the reaction SiH(CH3)3* → Si(CH3)3* + H* on Mo(110) precovered with 10.7 F per nm², 1.12 nm² cell by harmonic transition-state theory on r2SCAN+rVV10//rev-vdW-DF2 (remark: the same calculation in rev-vdW-DF2 missed its lab check on clean surfaces' barriers; the layer rearranges into a higher form than its reference, and a lower one may exist; the layer has a lower arrangement that the search missed; may be too fast, as any rise to the separated fragments isn't counted) -> log10 of the forward rate constant in s⁻¹ at 200 °C 10.9, log10 of the forward rate constant in s⁻¹ at 300 °C 11.1, log10 of the forward rate constant in s⁻¹ at 400 °C 11.2
chd(ads) → cyclo[CH2CHCHCHCHCH](ads) + H(ads) on Cl-precovered Ru(0001) (5.9 Cl per nm²), 1.02 nm² cell, chd: 1,3-cyclohexadiene by harmonic transition-state theory on RPBE//rev-vdW-DF2 (remark: the reactant is unbound in this method, so this means little) -> log10 of the forward rate constant in s⁻¹ at 200 °C 11.1, log10 of the forward rate constant in s⁻¹ at 300 °C 11.4, log10 of the forward rate constant in s⁻¹ at 400 °C 11.7
the reaction CH3OH* → CH3O* + H* on Ir(211) precovered with 12.8 F per nm², 1.09 nm² cell by harmonic transition-state theory on optB88-vdW//rev-vdW-DF2 (remark: the same calculation in rev-vdW-DF2 missed its lab check on clean surfaces' barriers; the barrier may be far too high, as the path may not begin at the reactant's lowest pose) -> log10 of the forward rate constant in s⁻¹ at 200 °C -5.6, log10 of the forward rate constant in s⁻¹ at 300 °C -2.4, log10 of the forward rate constant in s⁻¹ at 400 °C -0.1
the reaction RhCp(CO)2* → Rh(CO)2* + (Cp)* on Rh(111) precovered with 5.7 CO per nm², 1.57 nm² cell by harmonic transition-state theory on RPBE//rev-vdW-DF2 (remark: DFT didn't follow the whole path; may be too fast, as any rise to the separated fragments isn't counted) -> log10 of the forward rate constant in s⁻¹ at 200 °C 3.6, log10 of the forward rate constant in s⁻¹ at 300 °C 5.2, log10 of the forward rate constant in s⁻¹ at 400 °C 6.4, decadic logarithm of the reactive sticking coefficient at 300 °C in the absence of blocking by the layer -4.4
dissociation of adsorbed Si2Cl6 into 2 SiCl3* on Si-terminated Mo3Si(110) precovered with 3.0 CO nm⁻², 1.35 nm² cell by harmonic transition-state theory on optB88-vdW//rev-vdW-DF2 (remark: the same calculation in rev-vdW-DF2 missed its lab check on clean surfaces' barriers; DFT didn't follow the whole path; may be too fast, as any rise to the separated fragments isn't counted) -> log10 of the forward rate constant in s⁻¹ at 200 °C 6.3, log10 of the forward rate constant in s⁻¹ at 300 °C 7.3, log10 of the forward rate constant in s⁻¹ at 400 °C 8.1
surface reaction MoF6(a) → MoF5(a) + F(a) on the Si termination of tetragonal MoSi2(112) in the presence of 7.3 preadsorbed F atoms per nm², 1.24 nm² cell by harmonic transition-state theory on r2SCAN+rVV10//rev-vdW-DF2 (remark: the same calculation in rev-vdW-DF2 missed its lab check on clean surfaces' barriers; the surface itself rearranges; the layer rearranges into a higher form than its reference, and a lower one may exist; may include a further rebuilding of the surface; the saddle is mainly another motion than the bond's breaking; may be too fast, as any rise to the separated fragments isn't counted) -> log10 of the forward rate constant in s⁻¹ at 200 °C 10.6, log10 of the forward rate constant in s⁻¹ at 300 °C 10.9, log10 of the forward rate constant in s⁻¹ at 400 °C 11.2
hydrogen loss from adsorbed Si3H8 (Si3H8* → SiH3SiHSiH3* + H*) on the Si-terminated C54-TiSi2(111) slab carrying 4.4 preadsorbed CH3CH(CH3)O/nm², 1.36 nm² cell by harmonic transition-state theory on rev-vdW-DF2 (remark: this method missed its lab check on clean surfaces' barriers; the surface itself rearranges; the layer rearranges into a lower form than its reference; an adsorbed state may be short-lived; it may split as it lands; the layer has a lower arrangement that the search missed; counts from the reactant's rearranged layer; the top may be too high, as its layer is in a higher form than the reactant's; the search may have missed a lower arrangement of the layer) -> log10 of the forward rate constant in s⁻¹ at 200 °C -11.4, log10 of the forward rate constant in s⁻¹ at 300 °C -7.8, log10 of the forward rate constant in s⁻¹ at 400 °C -5.2
formation of surface-bound ethylcyclopentadienyl and SiI3 from adsorbed cyclo[C(CH2CH3)(SiI3)CHCHCHCH] on the mixed Co–Si termination of CoSi2(110) by harmonic transition-state theory on optB88-vdW//rev-vdW-DF2 (remark: the same calculation in rev-vdW-DF2 missed its lab check on barriers) -> log10 of the forward rate constant in s⁻¹ at 200 °C 6.7, log10 of the forward rate constant in s⁻¹ at 300 °C 7.6, log10 of the forward rate constant in s⁻¹ at 400 °C 8.2, log₁₀(k_−1/s⁻¹), reverse step, per site with θ = 1 for each reacting adsorbate, T = 300 °C -5.3, log10 of the reactive sticking coefficient at 300 °C -0.2
the reaction HfBr* → Hf* + Br* on Hf/N-terminated HfN(100) by harmonic transition-state theory on RPBE//rev-vdW-DF2 -> log10 of the forward rate constant in s⁻¹ at 200 °C 5.5, log10 of the forward rate constant in s⁻¹ at 300 °C 6.7, log10 of the forward rate constant in s⁻¹ at 400 °C 7.6, log₁₀(k_−1/s⁻¹), reverse step, per site with θ = 1 for each reacting adsorbate, T = 300 °C 10.4
the reaction Al(Me-amd)I* → AlI* + Me-amd* on Al/Cu-terminated θ-CuAl2(101), Me-amd: N,N'-dimethylacetamidinate by harmonic transition-state theory on RPBE//rev-vdW-DF2 -> log10 of the forward rate constant in s⁻¹ at 200 °C 1.8, log10 of the forward rate constant in s⁻¹ at 300 °C 3.6, log10 of the forward rate constant in s⁻¹ at 400 °C 4.8, log₁₀(k_−1/s⁻¹), reverse step, per site with θ = 1 for each reacting adsorbate, T = 300 °C 4.9
reaction Ni(acac)2* → Ni(acac)* + acac* on Ni/Si-terminated NiSi(010) (axes b < a < c), acac: acetylacetonate by harmonic transition-state theory on rev-vdW-DF2 (remark: this method missed its lab check on barriers; the surface itself rearranges; the barrier may be far too high, as the path may not begin at the reactant's lowest pose) -> log10 of the forward rate constant in s⁻¹ at 200 °C 8.5, log10 of the forward rate constant in s⁻¹ at 300 °C 9.5, log10 of the forward rate constant in s⁻¹ at 400 °C 10.2, log₁₀(k_−1/s⁻¹), reverse step, per site with θ = 1 for each reacting adsorbate, T = 300 °C 0.1, log10 of the reactive sticking coefficient at 300 °C 0.0
*CH3CCH → *CH2CCH + *H on NiAl(100) (Al-terminated) by harmonic transition-state theory on rev-vdW-DF2 (remark: this method missed its lab check on barriers) -> log10 of the forward rate constant in s⁻¹ at 200 °C 2.2, log10 of the forward rate constant in s⁻¹ at 300 °C 4.0, log10 of the forward rate constant in s⁻¹ at 400 °C 5.3, log₁₀(k_−1/s⁻¹), reverse step, per site with θ = 1 for each reacting adsorbate, T = 300 °C 1.1, log10 of the reactive sticking coefficient at 300 °C 0.0
the reaction Co(iPr-amd)2* → Co(iPr-amd)* + iPr-amd* on Co/Si-terminated CoSi(100) precovered with 1.9 N(CH3)2 per nm², 1.56 nm² cell, iPr-amd: N,N'-diisopropylacetamidinate by harmonic transition-state theory on optB88-vdW//rev-vdW-DF2 (remark: the same calculation in rev-vdW-DF2 missed its lab check on clean surfaces' barriers; close to its periodic image, so may depend on the cell's size; the barrier may be far too high, as the path may not begin at the reactant's lowest pose; the surface itself rearranges; the layer rearranges into a higher form than its reference, and a lower one may exist; only an estimate, as no saddle converged; may be too fast, as any rise to the separated fragments isn't counted) -> log10 of the forward rate constant in s⁻¹ at 200 °C -9.7, log10 of the forward rate constant in s⁻¹ at 300 °C -5.7, log10 of the forward rate constant in s⁻¹ at 400 °C -2.9
CH3N(ads) → CH2N(ads) + H(ads) on Al-terminated D023-ZrAl3(110) by harmonic transition-state theory on r2SCAN+rVV10//rev-vdW-DF2 (remark: the same calculation in rev-vdW-DF2 missed its lab check on barriers) -> log10 of the forward rate constant in s⁻¹ at 200 °C 2.4, log10 of the forward rate constant in s⁻¹ at 300 °C 4.2, log10 of the forward rate constant in s⁻¹ at 400 °C 5.5, log₁₀(k_−1/s⁻¹), reverse step, per site with θ = 1 for each reacting adsorbate, T = 300 °C 5.5
the reaction CH3CHC* → CH2CHC* + H* on Al/Cu-terminated η2-CuAl(001) (axes b < c < a) by harmonic transition-state theory on optB88-vdW//rev-vdW-DF2 (remark: the same calculation in rev-vdW-DF2 missed its lab check on barriers; the barrier may be too low, as DFT didn't follow the whole path) -> log10 of the forward rate constant in s⁻¹ at 200 °C 1.6, log10 of the forward rate constant in s⁻¹ at 300 °C 3.5, log10 of the forward rate constant in s⁻¹ at 400 °C 4.8, log₁₀(k_−1/s⁻¹), reverse step, per site with θ = 1 for each reacting adsorbate, T = 300 °C 5.2
reaction Ru(C6H6)(chd)* → Ru(chd)* + C6H6* on Al-terminated RuAl(100) precovered with 14.9 Al per nm², 1.61 nm² cell, chd: 1,3-cyclohexadiene by harmonic transition-state theory on RPBE//rev-vdW-DF2 (remark: the barrier may be too high, as the path starts above the reactants' lowest state; the layer is metastable; DFT didn't follow the whole path; may be too fast, as any rise to the separated fragments isn't counted; the reactant is unbound in this method, so this means little) -> log10 of the forward rate constant in s⁻¹ at 200 °C -4.6, log10 of the forward rate constant in s⁻¹ at 300 °C -1.8, log10 of the forward rate constant in s⁻¹ at 400 °C 0.2
the reaction SiH2SiH2* → 2 SiH2* on Si/Ti-terminated Ti5Si3(0001) by harmonic transition-state theory on RPBE//rev-vdW-DF2 (remark: the program warned about an electronic state) -> log10 of the forward rate constant in s⁻¹ at 200 °C 4.8, log10 of the forward rate constant in s⁻¹ at 300 °C 6.3, log10 of the forward rate constant in s⁻¹ at 400 °C 7.3, log₁₀(k_−1/s⁻¹), reverse step, per site with θ = 1 for each reacting adsorbate, T = 300 °C 3.0